## 4H-silicon carbide, nearest-neighbor H(i)–Mg(Si) pair, 4H polytype, charge +1, spin 1, on the quasi-cubic site of Si, about Cs symmetry, nucleus: C with 3 Si at 1.85 to 1.87 Å and 1 Mg at 2.13 Å, with the most spin, mean of 2 alike
PBEsol on HSE06 geometries results
¹³C isotropic hyperfine parameter a_iso: 9.81 MHz
b(¹³C) (where A∥ = a + 2b): 13.4 MHz
site spin magnetisation (Voronoi-cell integration): 0.299 electrons

## baddeleyite (zirconia), point defect Ba(Zr)
r2SCAN results
Ba–O nearest-neighbour bond length for charge +2: 2.38 angstrom
Ba off-site displacement, q = +2: 0.83 angstrom
Ba–O nearest-neighbour bond length for charge +1: 2.37 angstrom
Ba off-site displacement, q = +1: 0.51 angstrom
Ba–O nearest-neighbour bond length for charge -1: 2.38 angstrom
Ba off-site displacement, q = -1: 0.38 angstrom

## SiHBr2_ads on molybdenum (111)
r²SCAN+rVV10//rev-vdW-DF2 results
remark: the same calculation in rev-vdW-DF2 missed its lab check; some starts fell apart, so it may be short-lived
formation energy (gas-phase references: HBr, SiH4, H2): -4.45 eV

## a free-standing (110) film of 8 cation layers cut from monoclinic (P21/c) HfO2, with 1 NH3 taken up on each face per 38 Å² cell
r²SCAN+rVV10 results
remark: not checked against measurements
surface stress along the 5.25 Å cell edge (tensile positive): -2.33 N/m
surface stress f_⊥ (perpendicular to the 5.25 Å cell edge, positive for tension): 0.78 N/m
magnitude of the surface shear stress along the 5.25 Å cell edge: 0.10 N/m

## acid hydrolysis of the Si–N bond in the SiCN cluster model Si(NH2)3-NHCH3 by aqueous H3O⁺, 3 additional explicit waters, etchant concentration 1 mol/L, associative mechanism, alternative to the lowest-energy path located
ωB97M-V/SMD//B3LYP-D4 results
remark: this method missed its lab check; ωB97M-V's Si-N barriers are far below those from measured etch rates
largest free energy barrier at 25 °C measured from the reactants or any preceding minimum: 34.8 kJ/mol

## ordered Hf0.5Zr0.5O2 (Pc), point defect V(Hf), polar orthorhombic phase, Hf and Zr in alternate (001) planes, charge -1, spin 1/2, about C1 symmetry, nucleus: Zr with 7 O at 2.07 to 2.42 Å, 3.26 Å from the atom with the most spin
HSE06 results
remark: the state is in doubt
C_Q(⁹¹Zr): -56.2 MHz
asymmetry of the EFG tensor: 0.41
site spin magnetisation (Voronoi-cell integration): -0.003 electrons
integrated s spin density inside the atomic PAW sphere: -0.001 electrons
d-orbital spin population in the atom's PAW sphere: -0.002 electrons

## Cl atom loss from gaseous ReOCl to form ReO
CCSD(T)//ωB97X-D3(BJ) results
remark: not checked against measurements; some of this molecule's thresholds have a large triples correction; a ground state's spin is unsure; lacks the spin-orbit correction
0 K bond dissociation energy: 4.54 eV

## Ru self-diffusion along the coincidence interface of Ru(0001) with Ti(0001), 16:13 surface unit cells, twist angle 13.9°, in-plane strain in Ti of 2.2% and 2.2%
PBEsol results
remark: the same calculation in r2SCAN missed its lab check; an idealized interface; metastable, as the host can rebuild around the defect
total activation energy for diffusion along [2-1-10]: 0.76 eV
total activation energy for diffusion along [01-10]: 0.76 eV
activation energy in the easiest direction minus the bulk value: -4.80 eV

## a shorted capacitor of polar (Pca21) Hf0.5Zr0.5O2 (001) between CoSi2(110) electrodes, 8 cation planes thick, ordered alloy, fluorite-type CoSi2 strained to fit the film, abrupt single-domain model, polarization counted from cubic fluorite
PBEsol with a finer k-mesh on r²SCAN+rVV10 geometries results
remark: the same calculation in r2SCAN+rVV10 missed its lab check; includes any change in the interface's bonding
n-type SBH difference between polarization states (away from minus toward the electrode): -0.09 eV

## CH3C(a) → CH2C(a) + H(a) on the Ru(0001) facet
r²SCAN+rVV10//rev-vdW-DF2 results
remark: the same calculation in rev-vdW-DF2 missed its lab check
activation energy from the adsorbed reactant: 0.42 eV

## non-crystalline InGaZnO4, O atom (bonded to 2 Ga and 1 Zn; 2.70 Å from the defect) at an O vacancy holding two H (charge 0; as two H on metals; the missing O was bonded to 2 In and 1 Ga; nearest metals In at 2.0 Å, Ga at 2.0 Å, In at 2.9 Å, Ga at 3.6 Å and Ga at 3.9 Å)
LAK on r²SCAN geometries results
remark: such values missed their lab check; a learned potential made the glass; includes a lasting rearrangement of the glass
¹⁷O C_Q: 4.92 MHz

## hcp Ru(0001) / P-3m1 Pt2Al3(11-20) junction, lowest layer listed first, 12 and 2 surface cells matched, strain within 2.1%, close-packed rows parallel
RPBE results
remark: the same calculation in r2SCAN missed its lab check; an idealized interface
W_a for Pt2Al3 over Ru: 2.89 J/m^2

## fragmentation Ta(CH3)2Cl(a) → Ta(CH3)Cl(a) + CH3(a) on (10-11)-oriented ε-TaN with nitrogen termination
rev-vdW-DF2 results
remark: this method puts whole depositions too far uphill
reaction energy for separately adsorbed reactants and products: -0.34 eV

## titanium monosilicide (Pnma), free-standing [001] NW (diameter 0.48 nm), 6 atoms per unit cell, composition Ti3Si3, T = 300 K, transport along the wire axis
r2SCAN results
remark: not checked against measurements; partly reconstructed from the ideal cut; magnetic here, unlike the bulk, perhaps spuriously; functionals differ widely on its moments
G_ball: 1.00 G₀
Sharvin conductance per unit cross section G_Sh/A: 0.439 ×10¹⁵ S/m²
ballistic G/A as a fraction of the bulk value: 1.89
bulk-normalized conductivity (CRTA, same τ as bulk): 2.41
majority-spin ballistic conductance fraction G_maj/(G_maj + G_min): 50 %

## the aqueous cleavage of the Si-Cl bond of SiH3-Cl by OH⁻, 3 further explicit waters, etchant at 1 mol/L, direct path with no adduct
ωB97M-V/C-PCM//B3LYP-D4 results
remark: this method missed its lab check; no saddle was found, so a constrained structure stands in for it; in ωB97M-V/SMD it lies below a neighboring minimum, so is no barrier from that side
relative free energy of the TS (Si-O formation, Si-Cl cleavage and H transfer, separated reactants = 0, 25 °C): 33.7 kJ/mol

## aqueous half-reaction [MoCl(OH)4(H2O)]⁻ + H⁺ + e⁻ ⇌ [MoCl(OH)3(H2O)2]⁻
r²SCAN-D4/SMD//B3LYP-D4 with 12 explicit outer waters results
remark: the method's mean absolute error on like measurements is 0.30 V
E⁰ vs. standard hydrogen electrode: -0.42 V